Simulation summary

DD-r²SCANH with spin-orbit coupling predicts that Zn₂ZrTiN₄ in #7 has a calculated band gap of 2.69 eV.
GGA-PBEsol predicts that CsSc12Hf8B4S18 in Pmm2 has a calculated band gap of 0.00 eV.